bare Cu(111), reaction Ru(EtCp)2 → C14H17Ru* + H* (by C-H scission; Ru(EtCp)2 = bis(ethylcyclopentadienyl)ruthenium) at a full inhibitor layer of (dimethylamino)dimethyl(octyl)silane (bound by SiMe2(nOct)(NMe2) → SiC12H28N* + ½ H2; 1.3 per nm²), less one molecule per cell,, 1.48 nm² cell
functional: r2SCAN+rVV10
qB(reacting Cu, TS) from Bader charge analysis: 0.11 e
qB(reacting C, TS) from Bader charge analysis: -0.31 e
qB(reacting H, TS) from Bader charge analysis: -0.07 e